Simulation summary

An O atom (bonded to 2 Ga and 1 Zn at 1.83 to 1.93 Å) in amorphous ternary oxide containing gallium and zinc in a mole ratio of 1 to 1 (melt-quench model no. 1, without defects) was studied in r²SCAN (remark: such values missed their lab check; a learned potential made the glass), where its ¹⁷O quadrupolar coupling constant C_Q equals 5.17 MHz and its EFG asymmetry parameter η equals 0.71.
An O atom (bonded to 1 In and 2 Ga at 1.80 to 2.25 Å) in InGaZnO4 (amorphous, low density, 5.53 g/cm³) (melt-quench model no. 1, without defects) was studied in HSE06 on r²SCAN geometries (remark: such values missed their lab check; a learned potential made the glass), where its ¹⁷O quadrupolar coupling constant C_Q equals 5.04 MHz.
An O atom (bonded to 2 In and 1 Ga at 1.86 to 2.11 Å) in amorphous In-Ga oxide (In:Ga = 1:1) (defect-free, quenched sample 3) was studied in r²SCAN with semicore states (remark: such values missed their lab check; a learned potential made the glass), where its ¹⁷O quadrupolar coupling constant C_Q equals 5.60 MHz.
Within LAK on r²SCAN geometries, an O atom (bonded to 2 In and 2 Zn at 1.86 to 2.28 Å) in a-In–Ga–Zn–O with cation ratio In:Ga:Zn = 5:1:3 (melt-quench model no. 1, without defects) (remark: such values missed their lab check; a learned potential made the glass) is found to have a ¹⁷O quadrupolar coupling constant C_Q of 3.09 MHz.
Within r²SCAN, an O atom (bonded to 2 In and 2 Ga; 3.16 Å from the defect) at interstitial H (charge -1; as H on metal; nearest metals In at 1.8 Å, Ga at 2.1 Å, Ga at 3.1 Å, Ga at 3.4 Å and Ga at 3.7 Å) in amorphous ternary oxide containing indium and gallium in a mole ratio of 1 to 2 (remark: such values missed their lab check; a learned potential made the glass; usually not the lowest form at this charge) is found to have a ¹⁷O quadrupolar coupling constant C_Q of 2.70 MHz and an EFG asymmetry parameter η of 0.57.
An O atom (bonded to 1 In, 2 Ga and 1 Zn at 1.98 to 2.29 Å) in amorphous In-Ga-Zn oxide (In:Ga:Zn = 2:2:1) (defect-free, quenched sample 6) was studied in HSE06 on r²SCAN geometries (remark: such values missed their lab check; a learned potential made the glass), where its ¹⁷O quadrupolar coupling constant C_Q equals -2.55 MHz.
Within LAK on r²SCAN geometries, an O atom (bonded to 2 Ga and 1 Zn; 2.18 Å from the defect) at an O vacancy (charge +2; the missing O was bonded to 3 Ga and 1 Zn; nearest metals Ga at 2.1 Å, Ga at 2.3 Å, Ga at 2.8 Å, Zn at 2.9 Å and Ga at 3.1 Å) in amorphous ternary oxide containing gallium and zinc in a mole ratio of 5 to 1 (remark: such values missed their lab check; a learned potential made the glass; includes a lasting rearrangement of the glass) is found to have a ¹⁷O quadrupolar coupling constant C_Q of 4.09 MHz.
Within LAK on r²SCAN geometries, an O atom (bonded to 2 In and 2 Zn; 2.68 Å from the defect) at an O vacancy (charge 0; the missing O was bonded to 2 In and 1 Zn; nearest metals In at 1.7 Å, Zn at 2.0 Å, In at 2.2 Å, In at 3.1 Å and Zn at 3.8 Å) in amorphous ternary oxide containing indium and zinc in a mole ratio of 1 to 1 (remark: such values missed their lab check; a learned potential made the glass) is found to have a ¹⁷O quadrupolar coupling constant C_Q of 3.68 MHz.